According to r2SCAN+D3(BJ)-ATM, alpha2-trititanium aluminide (ε_biax = +1.2% in the (10-10) plane) has a ΔE vs. the undeformed cell of 3.340 meV per atom and an average of the two in-plane principal stresses (tension taken as positive) of 2.750 GPa.